tetragonal FrLi$_2$Al$_6$Sb$_3$Te$_6$(001) surface (P$\bar{4}$m2, no. 115) by band alignment in G0W0 (on r²SCAN's bands) → ionisation energy by G0W0 2.65 eV, electron affinity by G0W0 at the most stable face 0.33 eV
cubic lithium iron dioxide (LiFeO$_2$) (Fd$\bar{3}$m, no. 227), ion: Li, by: vacancy, directions: 1 by HSE06 (on a learned potential's structures, which DFT didn't relax again where its forces were small, with any size correction from that potential's own relaxations, and in HSE06's lattice) → migration barrier for Li by vacancies along the easiest path, by HSE06 0.27 eV